Computed values

At the hybrid DFT (HSE06) level, a complex of substitutional nitrogen on the carbon site and a nitrogen interstitial defect (N_C–N_i) in 4H-SiC (on the quasi-cubic site of C, net spin 1 μB at charge +1 and 0 μB at charge 0, in a metastable form at charge 0) (remark: it has rearranged away from the named sites; such energies were too low in their lab check) shows a vertical emission energy for radiative electron capture at charge state +1 of 0.64 eV, a Franck-Condon photoionization energy for electron release from charge 0 of 2.80 eV, a vertical emission energy for radiative hole capture at charge state 0 of 0.34 eV and a vertical photoionization energy for hole emission from charge state +1 of 2.50 eV.